## CaO in P6_3/mmc, temperature: 300, grain: 20, mass of: O, mass: 24.0
Boltzmann equation in r2SCAN, with O's mass set to 24 results
κl,avg (300 K, BTE, r2SCAN, mass of one element modified): 44.97 W/m·K
lattice thermal conductivity along the most conductive direction at 300 K (BTE, r2SCAN, atomic mass of one element changed): 66.77 W/m·K
lowest directional κL at 300 K (r2SCAN, phonon BTE, mass of one element altered): 34.08 W/m·K
lattice thermal conductivity anisotropy κ_max/κ_min at 300 K with one element's mass changed (BTE, r2SCAN): 1.96
r2SCAN BTE isotope-pure κph at T = 300 K, averaged over directions, with one element assigned a different mass: 46.26 W/m·K
average frequency-normalised phonon broadening at 300 K from Boltzmann transport in r2SCAN with a modified mass for one element: 0.84 %

## GaAgSi2As2P2 in P-4
HSE results
computed VBM–CBM gap: 1.33 eV

## OsIr2ZnGa2Ge2 in P-4n2
r²SCAN results
magnetic moment per atom: 0.00 μB per atom

## NiAs-type AlP in P63/mmc
r²SCAN results
rigidity modulus: 56 GPa
Young's modulus: 145 GPa

## HgAg2SiTe4 in Pmn2_1
r²SCAN results
bulk modulus K: 43 GPa

## AlInSe2 in I4/mcm
r2SCAN+rVV10 results
crystallographic density Dx: 4.91 g/cm3
energy relative to competing phases: 50 meV atom⁻¹
energy of cohesion: 3.73 eV/atom
N(EF): 0.02 per eV per atom

## La3O6B in P-3
r²SCAN results
V/N: 15.9 Å^3/atom

## Th2YH6 in I4/mmm
r²SCAN results
V/N: 13.0 Å^3/atom

## Bi3Au3La3As in R3c, temperature: 900, bands: hse06, carriers: holes, doping: 19
r2SCAN's bands fitted to HSE06's (with spin-orbit coupling) results
E_CBM − E_VBM of the bands used (HSE06+SOC): 0.56 eV

## PtSi2As2 in P2_1/c
r2SCAN+rVV10 results
V/N: 18.2 Å^3/atom

## RbTe2O6 in C2/m
r²SCAN results
rigidity modulus: 64 GPa
Young's modulus: 156 GPa

## 2H-ZnS, gap: G0W0, wavelength: 193, thickness: 500
r2SCAN with independent particles and G0W0's gap, at long wavelengths results
static refractive index in the independent-particle approximation: 2.24
independent-particle birefringence Δn in the long-wavelength limit: 0.014
lab value: ZnS (wurtzite, P63mc): size of the birefringence = 0.004 (single crystal, at 1400 nm); ZnS (zincblende, F-43m): refractive index = 2.25 (at 10600 nm)